First-principles data

Ba2ZrSnO6 [Fm-3m], V substituting for Zr, 1 in 4 / PBE / net spin magnetisation per cell: 0.998 μ_B / max. atomic spin moment m_s: 0.984 μ_B
enargite-type Cu₃PS₄, neutral native phosphorus interstitial, 32 atoms per supercell / PBE / net spin magnetisation per cell: 0.993 μ_B / max. atomic spin moment m_s: 0.122 μ_B
SrSnN₂ [P4/nmm], niobium at the tin position, 1 of 8 replaced / PBEsol (remark: doubtful: the moment doesn't fit the electron count, so bands are partly filled on this k-mesh) / net spin magnetisation per cell: 0.664 μ_B / max. atomic spin moment m_s: 0.286 μ_B
Mg2CoO4 [Fd-3m], Ni substituting for Co, 1 in 4 / LDA+U / net spin magnetisation per cell: 1.062 μ_B / max. atomic spin moment m_s: 3.114 μ_B